DFT results

Y6As3TeS2 (#12), neutral Te_{As} (site 1 of 2), 36-atom cell, from the pure elements by MACE-MPA-0 (machine-learned potential) => E_form 1.1 eV
Y5Si3 (P63/mcm) by MS1 => DOS within ~0.4 eV of EF 0.545 states/eV per atom
Ni9ZnSi2 (#123), neutral Vac_{Zn}, 48-atom cell by DFT (r2SCAN) => mean outward NN displacement Δr around the defect -0.046 angstrom, maximum host-atom displacement 0.059 angstrom
In4Al3P6As (#160), Ge_{In} (site 1 of 4), 1 in 12 by r2SCAN+D3(BJ) (remark: doubtful: the moment doesn't fit the electron count, so bands are partly filled on this k-mesh) => net magnetic moment of the simulation cell (spin only) 0.875 Bohr magnetons, highest spin magnetic moment among all atomic sites 0.126 Bohr magnetons
CrFe3Sb4(10-10) surface (#164), 10.2 Å film by DFT (r2SCAN) => DOS within ~0.2 eV of EF 0.631 states/eV per atom, spin polarization near EF -22.88 %, highest spin magnetic moment among all atomic sites 3.421 Bohr magnetons
ordered CdSe0.5Te0.5 (#122) by Stillinger-Weber (force field) => volume per atom 31 Å^3/atom
L12 trinickel silicide, Pt_{Ni}, 1 in 24 by SOGGA => DOS within ~0.4 eV of EF 0.631 states/eV per atom
KGa3 (#22), neutral Vac_{K} (16-fold site), 24-atom cell, K-rich by DFT (PBEsol) => E_form 0.9 eV